Relaxed structures from a DFT study of these cases:
- an O vacancy with added 2 F near the interface of Al2O3 on 4H-SiC(0001)
- an O vacancy near the interface of Al2O3 on 4H-SiC(0001)

They can include metastable forms and reference structures, such as a clean host or a free molecule. Learned potentials proposed many of the starting structures, and made any amorphous part.

A periodic cell (Al50C75F2H4O80Si75), relaxed in r2SCAN:
286
Lattice="11.0974 0 0 -0.4268 11.0892 0 0.2194 0.2714 24.2736" pbc="T T T"
C 8.167 0.781 0.125
C 10.318 3.06 0.209
C 7.307 3.732 0.207
C 4.273 4.423 0.171
C 6.475 6.642 0.223
C 0.426 8.186 0.212
C 5.576 9.613 0.178
C 0.046 0.07 0.296
C 5.166 1.5 0.309
C 3.422 7.497 0.265
C 8.667 8.895 0.262
C 2.578 10.458 0.276
C 2.205 2.318 0.372
C 1.284 5.216 0.367
C 9.45 5.962 0.418
Si 6.475 0.249 0.801
Si 8.598 2.505 0.784
Si 5.6 3.254 0.833
Si 4.731 6.174 0.759
Si 6.88 8.385 0.789
Si 0.45 1.822 0.876
Si 7.722 5.435 0.896
Si 1.696 6.997 0.858
Si 3.914 9.19 0.893
Si 0.864 9.878 0.88
Si 8.989 10.665 0.855
Si 3.483 1.054 0.974
Si 2.63 4.038 0.995
Si 10.696 4.722 1.037
Si 9.903 7.68 0.988
C 6.462 0.282 2.721
C 8.594 2.509 2.717
C 5.597 3.255 2.74
C 4.73 6.212 2.7
C 6.899 8.425 2.71
C 3.468 1.043 2.818
C 0.486 1.789 2.77
C 2.613 4.011 2.839
C 7.726 5.46 2.781
C 1.746 6.953 2.766
C 9.873 7.691 2.838
C 3.884 9.189 2.769
C 0.91 9.909 2.77
C 9.015 10.652 2.752
C 10.712 4.727 2.869
Si 1.751 0.543 3.409
Si 9.864 1.29 3.383
Si 6.886 2.014 3.356
Si 3.908 2.774 3.424
Si 0.905 3.498 3.448
Si 8.991 4.224 3.419
Si 6.013 4.983 3.378
Si 3.042 5.746 3.407
Si 0.055 6.465 3.449
Si 8.152 7.192 3.404
Si 5.179 7.935 3.354
Si 2.183 8.677 3.405
Si 10.295 9.426 3.41
Si 7.309 10.148 3.373
Si 4.338 10.895 3.407
C 1.759 0.544 5.297
C 9.868 1.292 5.281
C 6.88 2.018 5.268
C 3.901 2.765 5.306
C 0.91 3.501 5.321
C 9.005 4.24 5.302
C 6.019 4.985 5.277
C 3.043 5.733 5.299
C 0.055 6.465 5.322
C 8.153 7.205 5.299
C 5.175 7.939 5.268
C 2.19 8.678 5.299
C 10.301 9.427 5.295
C 7.307 10.151 5.275
C 4.325 10.894 5.295
Si 6.457 0.292 5.91
Si 3.468 1.036 5.919
Si 0.48 1.774 5.92
Si 8.581 2.519 5.906
Si 5.611 3.26 5.907
Si 2.621 4.002 5.924
Si 10.718 4.737 5.928
Si 7.727 5.479 5.915
Si 4.752 6.218 5.916
Si 1.762 6.956 5.934
Si 9.866 7.702 5.923
Si 6.873 8.435 5.922
Si 3.899 9.169 5.925
Si 0.911 9.907 5.926
Si 9.015 10.652 5.902
C 6.451 0.292 7.804
C 3.468 1.037 7.803
C 0.487 1.774 7.798
C 8.581 2.528 7.789
C 5.615 3.266 7.796
C 2.624 3.998 7.806
C 10.722 4.739 7.805
C 7.739 5.487 7.798
C 4.757 6.216 7.801
C 1.76 6.947 7.811
C 9.868 7.708 7.802
C 6.869 8.439 7.819
C 3.892 9.169 7.827
C 0.915 9.901 7.811
C 9.017 10.653 7.779
Si 8.168 0.796 8.391
Si 5.177 1.543 8.41
Si 2.195 2.274 8.43
Si 10.297 3.008 8.408
Si 7.314 3.779 8.438
Si 4.332 4.493 8.432
Si 1.337 5.221 8.436
Si 9.445 5.987 8.436
Si 3.466 7.433 8.445
Si 8.581 8.934 8.438
Si 10.729 11.133 8.419
Si 6.462 6.707 8.457
Si 0.481 8.175 8.453
Si 5.589 9.657 8.486
Si 2.611 10.406 8.463
C 8.166 0.812 10.265
C 5.177 1.561 10.295
C 2.203 2.279 10.337
C 10.295 3.004 10.281
C 4.333 4.483 10.332
C 1.337 5.196 10.325
C 9.465 6.004 10.308
C 6.469 6.706 10.345
C 3.451 7.408 10.315
C 8.574 8.95 10.32
C 10.725 11.128 10.296
C 7.323 3.804 10.356
C 0.491 8.161 10.352
C 5.56 9.671 10.447
C 2.595 10.425 10.372
Si 6.465 0.35 10.847
Si 3.482 1.057 10.936
Si 0.479 1.768 10.885
Si 8.594 2.541 10.851
Si 5.626 3.285 10.929
Si 2.623 4.001 10.931
Si 10.715 4.735 10.922
Si 4.759 6.222 10.941
Si 9.007 10.674 10.89
Si 7.799 5.546 11.031
Si 1.751 6.892 10.969
Si 9.863 7.726 10.962
Si 6.876 8.425 11.018
Si 3.783 9.112 11.044
Si 0.881 9.892 10.967
F 6.688 0.969 12.404
H 0.49 1.729 12.363
H 4.72 6.192 12.431
O 8.542 2.59 12.52
O 10.654 4.673 12.508
O 9.049 10.795 12.527
O 3.617 1.226 12.6
O 5.622 3.239 12.63
O 2.763 4.019 12.617
O 1.71 6.728 12.634
O 9.754 7.895 12.618
O 6.947 8.242 12.603
O 3.266 8.885 12.553
O 0.73 9.731 12.607
O 8.055 5.67 12.667
F 5.136 10.274 13.046
Al 7.062 2.479 13.639
Al 4.002 2.967 13.552
Al 9.392 4.177 13.621
Al 8.15 7.429 13.572
Al 1.951 8.365 13.622
Al 10.164 9.473 13.662
Al 9.586 1.079 13.762
Al 4 11.193 13.836
Al 2.482 5.406 13.92
O 10.312 2.66 14.155
O 10.413 11.127 14.468
O 7.941 1.089 14.573
O 4.903 1.775 14.604
O 7.753 3.821 14.592
O 8.723 8.92 14.616
O 3.921 4.389 14.732
O 2.801 7.043 14.735
O 2.732 10.26 14.722
O 0.507 8.842 14.795
O 1.946 1.639 14.902
Al 1.025 11.01 14.933
O 1.244 4.537 14.993
O 9.766 5.3 15.02
Al 0.676 2.799 15.091
O 7.614 6.857 15.241
O 5.106 10.675 15.525
Al 7.957 5.187 15.72
Al 7.171 0.211 15.864
Al 0.12 5.505 15.997
Al 8.146 8.428 16.222
Al 3.788 9.669 16.22
Al 4.787 1.298 16.326
Al 4.423 4.405 16.425
Al 2.808 7.175 16.488
O 0.938 6.917 16.63
Al 0.352 8.638 16.627
O 10.897 2.412 16.658
O 0.525 10.681 16.685
O 6.218 4.458 16.763
O 4.496 8.018 16.842
O 6.451 1.526 16.912
O 2.281 8.9 16.917
O 7.433 10.087 16.923
O 4.069 2.77 17.119
O 9.689 8.463 17.176
O 3.376 11.183 17.214
O 8.9 5.109 17.302
O 3.233 5.545 17.266
Al 0.167 0.971 17.594
Al 6.849 3.062 17.726
O 0.345 4.72 17.657
O 7.275 7.488 17.71
Al 10.029 3.604 17.792
Al 1.828 10.459 17.963
O 8.511 2.704 18.162
Al 5.61 7.797 18.212
O 1.755 1.143 18.444
Al 1.888 5.159 18.43
Al 8.638 6.523 18.352
Al 3.27 2.08 18.534
O 9.596 11.245 18.572
O 0.559 9.082 18.662
Al 7.129 10.333 18.709
O 5.523 9.52 18.862
Al 9.879 9.086 19.015
O 2.402 3.55 19.188
O 10.625 2.625 19.253
Al 9.122 1.501 19.438
O 6.139 3.497 19.38
O 9.821 7.251 19.434
O 4.592 1.209 19.497
O 5.353 6.482 19.523
O 2.634 10.047 19.456
O 7.354 0.829 19.578
O 8.159 9.286 19.636
O 8.124 5.531 19.747
O 1.688 6.436 19.689
Al 4.28 10.492 19.671
Al 1.765 8.403 19.858
Al 6.466 5.147 19.957
Al 1.039 2.805 20.086
Al 5.912 2.063 20.458
O 3.391 8.14 20.581
Al 9.428 6.28 20.921
O 10.195 9.713 20.944
O 1.515 1.357 21.063
Al 4.421 6.904 21.076
O 9.612 1.181 21.224
O 0.701 4.156 21.173
Al 1.504 5.796 21.427
Al 8.514 9.182 21.426
O 4.52 10.333 21.434
Al 11.146 0.269 21.497
O 1.359 9.037 21.547
O 4.43 2.563 21.619
O 3.424 5.474 21.603
O 11.014 6.821 21.741
O 8.287 7.389 21.722
O 7.202 2.346 21.796
O 6.451 5.157 21.79
O 5.736 7.887 21.854
O 9.254 4.674 21.997
Al 3.023 9.338 22.023
O 7.274 10.363 21.981
Al 2.992 1.441 22.121
Al 8.252 0.947 22.39
Al 7.66 3.958 22.516
Al -0.009 8.493 22.549
Al 5.753 9.604 22.486
Al 3.935 4.064 22.615
Al 6.884 6.789 22.575
Al 10.851 4.175 22.712
O 2.75 10.956 23.026
O 0.379 0.329 23.148
O 3.525 8.039 23.108
O 9.368 9.135 23.121
O 2.6 2.815 23.173
O 1.231 5.239 23.212
H 5.362 1.762 23.488
H 9.721 6.28 23.604

A periodic cell (Al50C75F2H4O80Si75), relaxed in r2SCAN:
286
Lattice="11.0974 0 0 -0.4268 11.0892 0 0.2194 0.2714 24.2736" pbc="T T T"
C 8.158 0.774 0.129
C 10.312 3.05 0.206
C 7.301 3.727 0.208
C 4.265 4.416 0.173
C 6.466 6.636 0.227
C 0.419 8.178 0.219
C 5.567 9.607 0.185
C 0.036 0.062 0.305
C 5.159 1.493 0.313
C 3.411 7.491 0.268
C 8.66 8.888 0.264
C 2.567 10.453 0.284
C 2.197 2.311 0.378
C 1.275 5.206 0.362
C 9.442 5.955 0.42
Si 6.468 0.243 0.806
Si 8.592 2.498 0.784
Si 5.594 3.248 0.833
Si 4.722 6.167 0.76
Si 6.873 8.379 0.791
Si 0.443 1.814 0.88
Si 7.715 5.428 0.897
Si 1.688 6.986 0.859
Si 3.905 9.184 0.897
Si 0.856 9.871 0.887
Si 8.98 10.659 0.859
Si 3.476 1.048 0.979
Si 2.623 4.03 0.997
Si 10.689 4.712 1.033
Si 9.895 7.671 0.991
C 6.458 0.275 2.726
C 8.592 2.501 2.72
C 5.594 3.247 2.743
C 4.725 6.205 2.703
C 6.896 8.418 2.713
C 3.464 1.036 2.824
C 0.483 1.781 2.775
C 2.609 4.003 2.843
C 7.723 5.452 2.784
C 1.742 6.942 2.769
C 9.87 7.682 2.843
C 3.88 9.181 2.773
C 0.905 9.901 2.777
C 9.011 10.644 2.757
C 10.711 4.717 2.869
Si 1.748 0.536 3.413
Si 9.863 1.282 3.388
Si 6.885 2.007 3.358
Si 3.906 2.767 3.427
Si 8.99 4.216 3.421
Si 6.01 4.975 3.379
Si 3.039 5.736 3.411
Si 8.149 7.184 3.405
Si 5.177 7.927 3.354
Si 2.179 8.667 3.408
Si 10.291 9.417 3.413
Si 7.306 10.14 3.376
Si 4.335 10.888 3.41
Si 0.902 3.489 3.453
Si 0.052 6.453 3.453
C 1.759 0.535 5.303
C 9.873 1.282 5.288
C 6.883 2.01 5.27
C 3.902 2.757 5.31
C 0.911 3.49 5.33
C 9.009 4.231 5.306
C 6.021 4.978 5.278
C 3.043 5.72 5.306
C 0.056 6.452 5.329
C 8.154 7.196 5.3
C 5.176 7.93 5.268
C 2.19 8.666 5.304
C 10.299 9.416 5.298
C 7.309 10.143 5.279
C 4.325 10.886 5.3
Si 6.46 0.284 5.91
Si 3.468 1.029 5.921
Si 0.485 1.765 5.935
Si 8.587 2.508 5.91
Si 5.615 3.253 5.907
Si 2.621 3.989 5.934
Si 10.722 4.724 5.939
Si 7.73 5.47 5.914
Si 4.752 6.21 5.915
Si 1.764 6.943 5.94
Si 9.867 7.691 5.925
Si 6.875 8.426 5.922
Si 3.902 9.159 5.922
Si 0.909 9.896 5.925
Si 9.017 10.643 5.907
C 6.459 0.285 7.805
C 3.473 1.027 7.805
C 0.498 1.763 7.823
C 8.593 2.515 7.792
C 5.624 3.26 7.794
C 2.627 3.98 7.821
C 10.731 4.725 7.822
C 7.748 5.477 7.794
C 4.759 6.21 7.803
C 1.766 6.933 7.823
C 9.873 7.695 7.803
C 6.874 8.429 7.822
C 3.9 9.159 7.824
C 0.914 9.888 7.808
C 9.023 10.644 7.787
Si 8.175 0.788 8.399
Si 5.182 1.536 8.405
Si 10.304 2.993 8.432
Si 7.332 3.767 8.433
Si 4.337 4.486 8.427
Si 9.453 5.976 8.442
Si 6.47 6.691 8.45
Si 3.472 7.427 8.447
Si 8.589 8.923 8.439
Si 2.612 10.393 8.444
Si 10.735 11.12 8.43
Si 2.211 2.256 8.465
Si 1.346 5.205 8.455
Si 0.483 8.162 8.452
Si 5.597 9.653 8.48
C 8.176 0.799 10.276
C 5.189 1.558 10.278
C 10.304 2.985 10.314
C 7.35 3.791 10.339
C 4.343 4.481 10.319
C 9.478 5.992 10.315
C 6.481 6.685 10.331
C 3.461 7.406 10.337
C 8.585 8.937 10.317
C 2.598 10.393 10.332
C 10.735 11.111 10.312
C 2.238 2.247 10.402
C 1.358 5.178 10.357
C 0.494 8.146 10.35
C 5.576 9.668 10.457
Si 6.476 0.358 10.849
Si 0.494 1.748 10.919
Si 8.591 2.521 10.891
Si 5.648 3.286 10.882
Si 10.725 4.721 10.943
Si 4.78 6.207 10.938
Si 9.011 10.658 10.899
Si 3.532 0.992 10.98
Si 2.657 3.983 10.966
Si 7.815 5.523 11.033
Si 1.754 6.889 10.97
Si 9.868 7.714 10.971
Si 6.896 8.396 11.009
Si 3.811 9.117 10.973
Si 0.892 9.873 10.96
F 6.569 0.886 12.419
H 0.492 1.694 12.394
H 4.746 6.188 12.427
O 10.666 4.678 12.528
O 9.036 10.772 12.534
O 3.79 0.891 12.617
O 8.488 2.524 12.556
O 5.678 3.332 12.555
O 1.771 6.812 12.64
O 9.77 7.889 12.626
O 6.99 8.13 12.57
O 3.396 9.078 12.585
O 0.787 9.7 12.609
O 2.844 4.05 12.66
O 8.087 5.617 12.671
F 5.542 9.986 13.354
Al 3.978 10.553 13.549
Al 4.226 3.267 13.625
Al 9.373 4.191 13.633
Al 8.177 7.392 13.59
Al 1.915 8.454 13.676
Al 10.12 9.485 13.679
Al 9.537 1.109 13.754
Al 6.951 2.475 13.778
Al 2.476 5.497 13.953
O 10.316 2.675 14.144
O 10.397 11.153 14.441
O 7.92 1.08 14.607
O 7.771 3.832 14.624
O 8.693 8.907 14.619
O 5.229 2.216 14.654
O 2.654 10.098 14.713
O 3.97 4.632 14.764
O 2.761 7.139 14.761
O 0.423 8.854 14.815
O 1.953 1.63 14.958
O 1.261 4.566 15
O 9.771 5.328 15.02
Al 0.988 11.027 14.957
Al 0.68 2.813 15.089
O 7.595 6.847 15.249
O 4.932 10.831 15.483
Al 7.959 5.19 15.75
Al 7.071 0.217 15.849
Al 0.115 5.522 16.014
Al 4.745 1.402 16.184
Al 8.093 8.431 16.221
Al 3.707 9.764 16.283
Al 4.445 4.487 16.465
Al 2.779 7.24 16.521
O 10.867 2.443 16.648
O 0.911 6.952 16.645
Al 0.291 8.659 16.643
O 0.457 10.703 16.7
O 6.235 4.491 16.805
O 4.46 8.111 16.859
O 7.325 10.069 16.892
O 6.387 1.506 16.955
O 2.23 8.952 16.974
O 4.032 2.837 17.066
O 3.674 0.242 17.187
O 9.633 8.481 17.195
O 8.929 5.148 17.312
O 3.236 5.615 17.294
Al 11.186 1.002 17.596
Al 6.811 3.046 17.738
O 0.357 4.726 17.662
O 7.236 7.491 17.711
Al 10.015 3.632 17.799
Al 1.742 10.495 17.999
O 8.484 2.741 18.169
Al 5.583 7.839 18.224
Al 3.258 2.022 18.44
Al 1.9 5.152 18.444
Al 8.615 6.549 18.359
O 1.663 1.168 18.488
O 9.497 11.267 18.546
O 0.51 9.114 18.69
Al 7.109 10.371 18.698
O 5.498 9.557 18.877
Al 9.834 9.096 19.034
O 10.603 2.629 19.245
O 2.416 3.529 19.154
Al 9.083 1.535 19.448
O 6.107 3.508 19.389
O 9.796 7.269 19.449
O 4.564 1.215 19.494
O 5.33 6.506 19.528
O 2.612 10.07 19.451
O 7.325 0.857 19.593
O 8.112 9.295 19.636
O 8.102 5.544 19.747
O 1.678 6.441 19.695
Al 4.257 10.509 19.699
Al 1.738 8.416 19.863
Al 1.054 2.767 20.038
Al 6.442 5.16 19.952
Al 5.88 2.073 20.459
O 3.368 8.161 20.586
Al 9.409 6.281 20.925
O 10.156 9.735 20.934
O 1.496 1.348 21.079
Al 4.395 6.919 21.079
O 9.593 1.199 21.23
O 0.712 4.128 21.155
Al 1.49 5.782 21.421
Al 8.488 9.186 21.427
Al 11.122 0.278 21.507
O 4.495 10.343 21.457
O 4.415 2.56 21.63
O 3.412 5.478 21.605
O 1.329 9.05 21.551
O 11.001 6.816 21.742
O 8.268 7.392 21.727
O 7.181 2.352 21.803
O 6.439 5.162 21.79
O 5.715 7.894 21.864
O 9.251 4.666 21.991
Al 2.995 9.343 22.038
O 7.255 10.368 21.99
Al 2.975 1.442 22.123
Al 8.232 0.955 22.392
Al 7.649 3.962 22.512
Al 5.735 9.609 22.494
Al 3.921 4.064 22.615
Al 6.865 6.791 22.576
Al -0.023 8.481 22.561
Al 10.852 4.145 22.692
O 2.724 10.957 23.037
O 3.503 8.037 23.111
O 9.358 9.127 23.122
O 0.353 0.316 23.158
O 2.588 2.812 23.181
O 1.22 5.225 23.206
H 5.353 1.755 23.493
H 9.717 6.267 23.606

A periodic cell (Al50C75F2H4O80Si75), relaxed in r2SCAN:
286
Lattice="11.0974 0 0 -0.4268 11.0892 0 0.2194 0.2714 24.2736" pbc="T T T"
C 8.168 0.794 0.121
C 10.318 3.078 0.227
C 7.307 3.744 0.213
C 4.273 4.434 0.171
C 6.473 6.654 0.225
C 0.43 8.21 0.192
C 5.571 9.626 0.177
C 0.05 0.091 0.288
C 5.165 1.519 0.31
C 3.421 7.51 0.284
C 8.664 8.913 0.264
C 2.58 10.475 0.283
C 2.204 2.334 0.369
C 1.284 5.235 0.378
C 9.451 5.98 0.422
Si 6.473 0.266 0.795
Si 8.598 2.52 0.789
Si 5.599 3.272 0.838
Si 4.729 6.187 0.763
Si 6.879 8.401 0.786
Si 8.992 10.684 0.849
Si 0.45 1.841 0.881
Si 7.722 5.45 0.896
Si 1.691 7.019 0.861
Si 3.912 9.209 0.9
Si 0.864 9.899 0.876
Si 3.482 1.074 0.977
Si 2.629 4.055 0.994
Si 10.696 4.743 1.05
Si 9.907 7.703 0.977
C 6.458 0.31 2.717
C 8.591 2.534 2.722
C 5.592 3.282 2.745
C 4.724 6.236 2.703
C 6.895 8.45 2.707
C 9.016 10.681 2.748
C 3.462 1.072 2.821
C 0.483 1.817 2.777
C 2.608 4.036 2.842
C 7.722 5.482 2.782
C 1.737 6.98 2.77
C 9.873 7.719 2.833
C 3.878 9.217 2.773
C 0.903 9.938 2.77
C 10.707 4.754 2.88
Si 5.173 7.961 3.349
Si 1.746 0.572 3.413
Si 9.86 1.317 3.387
Si 6.883 2.045 3.355
Si 3.903 2.804 3.43
Si 8.986 4.25 3.425
Si 6.008 5.01 3.38
Si 3.034 5.774 3.407
Si 8.152 7.217 3.393
Si 2.173 8.706 3.403
Si 10.29 9.455 3.409
Si 7.307 10.178 3.363
Si 4.333 10.926 3.404
Si 0.901 3.526 3.456
Si 0.049 6.493 3.454
C 1.75 0.581 5.304
C 9.86 1.327 5.287
C 6.874 2.061 5.263
C 3.892 2.804 5.315
C 0.901 3.536 5.333
C 8.997 4.274 5.312
C 6.009 5.022 5.281
C 3.031 5.77 5.3
C 0.044 6.497 5.33
C 8.15 7.234 5.285
C 5.164 7.975 5.261
C 2.173 8.713 5.296
C 10.29 9.463 5.299
C 7.302 10.19 5.264
C 4.316 10.934 5.29
Si 6.452 0.339 5.889
Si 3.46 1.075 5.925
Si 0.469 1.81 5.933
Si 8.573 2.554 5.914
Si 5.603 3.299 5.914
Si 2.61 4.043 5.934
Si 10.709 4.77 5.942
Si 7.717 5.515 5.915
Si 4.738 6.257 5.912
Si 1.749 6.992 5.938
Si 9.855 7.737 5.92
Si 6.872 8.467 5.889
Si 3.881 9.209 5.907
Si 0.9 9.946 5.929
Si 9.006 10.691 5.905
C 6.446 0.348 7.773
C 3.457 1.087 7.812
C 0.471 1.816 7.814
C 8.57 2.568 7.803
C 5.606 3.311 7.807
C 2.608 4.051 7.816
C 10.708 4.779 7.826
C 7.723 5.533 7.801
C 4.736 6.264 7.801
C 1.742 6.994 7.82
C 9.852 7.748 7.801
C 6.868 8.476 7.771
C 3.87 9.221 7.801
C 0.9 9.947 7.815
C 9.005 10.699 7.794
Si 8.15 0.842 8.405
Si 5.169 1.584 8.416
Si 2.181 2.328 8.442
Si 10.28 3.047 8.437
Si 4.319 4.539 8.441
Si 9.428 6.029 8.443
Si 6.441 6.761 8.429
Si 3.447 7.491 8.436
Si 8.566 8.976 8.421
Si 5.591 9.705 8.379
Si 10.721 11.175 8.439
Si 7.31 3.823 8.451
Si 1.32 5.27 8.463
Si 0.46 8.225 8.453
Si 2.591 10.463 8.47
C 8.137 0.848 10.302
C 5.186 1.595 10.308
C 2.186 2.347 10.324
C 10.268 3.04 10.322
C 4.328 4.535 10.342
C 9.432 6.052 10.319
C 6.434 6.784 10.322
C 3.433 7.502 10.319
C 0.45 8.219 10.345
C 8.55 8.992 10.316
C 5.586 9.714 10.255
C 10.721 11.166 10.328
C 7.327 3.861 10.368
C 1.313 5.265 10.37
C 2.582 10.489 10.397
Si 6.432 0.332 10.792
Si 0.483 1.818 10.898
Si 8.56 2.57 10.918
Si 5.64 3.322 10.927
Si 10.672 4.781 10.947
Si 4.729 6.283 10.936
Si 6.843 8.502 10.911
Si 3.876 9.237 10.891
Si 9 10.714 10.906
Si 3.471 1.155 11.011
Si 2.613 4.06 10.964
Si 7.745 5.623 11.019
Si 1.731 6.99 10.965
Si 9.83 7.765 10.961
Si 0.878 9.918 11.011
H 0.52 1.767 12.372
H 4.727 6.282 12.424
F 6.412 0.154 12.477
O 10.518 4.731 12.534
O 4.035 9.273 12.484
O 9.03 10.771 12.541
O 3.567 1.471 12.587
O 8.461 2.47 12.579
O 5.708 3.244 12.59
O 2.782 4.105 12.634
O 7.816 5.923 12.624
O 1.772 6.954 12.607
O 9.632 7.943 12.614
O 6.767 8.535 12.618
O 0.76 9.662 12.649
Al 4.111 2.894 13.527
Al 5.426 9.42 13.491
Al 8.064 7.472 13.573
Al 10.111 9.416 13.73
Al 9.605 1.034 13.767
Al 6.965 2.503 13.85
Al 9.501 4.061 13.768
Al 1.758 8.296 13.847
Al 2.544 5.273 14.038
O 10.414 2.577 14.164
O 10.501 11.076 14.425
O 8.004 1.08 14.614
O 7.845 3.857 14.594
F 4.835 8.176 14.573
O 8.542 8.997 14.611
O 2.548 9.798 14.572
O 5.313 2.069 14.65
O 3.961 4.333 14.75
O 2.648 6.883 14.823
O 0.229 8.502 14.828
Al 1.167 10.972 14.823
O 2.086 1.574 14.973
O 1.271 4.422 15.045
O 5.412 10.388 15.036
O 9.835 5.237 15.1
Al 0.764 2.684 15.157
O 7.667 6.836 15.251
Al 8.013 5.171 15.772
Al 3.895 9.412 15.812
Al 6.785 11.209 15.829
Al 4.773 1.328 16.145
Al 0.186 5.428 16.061
Al 8.139 8.393 16.264
Al 4.473 4.325 16.437
Al 2.839 7.065 16.581
O 0.61 10.554 16.578
O 10.953 2.275 16.682
Al 0.37 8.528 16.675
O 6.268 4.344 16.763
O 0.974 6.79 16.819
O 2.314 8.775 16.825
O 3.57 10.97 16.789
O 6.411 1.341 16.905
O 4.486 7.855 16.96
O 7.437 10.032 16.96
O 4.088 2.692 17.117
O 9.682 8.4 17.183
O 3.263 5.413 17.299
O 8.917 5.038 17.354
Al 0.297 0.806 17.547
Al 6.853 2.904 17.703
O 0.365 4.583 17.68
O 7.289 7.416 17.734
Al 2.068 10.382 17.695
Al 10.05 3.491 17.79
O 8.536 2.563 18.086
O 1.938 1.013 18.273
Al 5.627 7.718 18.262
Al 1.881 5.124 18.436
Al 8.657 6.463 18.381
Al 3.301 2.08 18.57
O 0.57 8.991 18.624
O 9.722 11.17 18.591
Al 7.127 10.274 18.725
O 5.574 9.429 18.926
Al 9.912 9.041 19.008
O 2.391 3.497 19.223
O 2.738 9.939 19.247
O 10.616 2.594 19.299
Al 9.175 1.412 19.415
O 6.171 3.42 19.365
O 4.62 1.137 19.456
O 9.828 7.209 19.453
O 7.383 0.779 19.578
O 5.364 6.409 19.557
O 8.202 9.271 19.645
O 1.718 6.399 19.696
Al 4.32 10.418 19.662
O 8.134 5.488 19.785
Al 1.806 8.409 19.797
Al 6.481 5.073 19.962
Al 1.012 2.825 20.137
Al 5.934 1.999 20.45
O 3.387 8.117 20.616
Al 9.438 6.265 20.943
O 1.535 1.331 21.013
O 10.217 9.656 20.983
Al 4.425 6.871 21.072
O 9.625 1.108 21.215
O 0.694 4.17 21.203
Al 1.517 5.806 21.435
Al 8.516 9.164 21.434
O 4.507 10.315 21.432
O 1.381 9.114 21.491
Al 10.748 11.318 21.485
O 4.433 2.527 21.596
O 3.429 5.453 21.616
O 11.037 6.838 21.746
O 8.292 7.374 21.744
O 7.214 2.319 21.796
O 6.449 5.118 21.801
O 5.729 7.864 21.862
O 9.26 4.673 22.026
Al 3.028 9.322 22.04
O 7.263 10.341 21.979
Al 2.99 1.425 22.116
Al 8.264 0.922 22.384
Al 7.667 3.936 22.523
Al 0.003 8.531 22.498
Al 5.746 9.585 22.488
Al 3.954 4.045 22.611
Al 6.882 6.766 22.575
Al 10.854 4.196 22.742
O 2.765 10.954 23.036
O 0.416 0.385 23.138
O 3.518 8.039 23.129
O 9.364 9.163 23.129
O 2.609 2.809 23.165
O 1.233 5.252 23.227
H 5.36 1.782 23.49
H 9.726 6.298 23.608
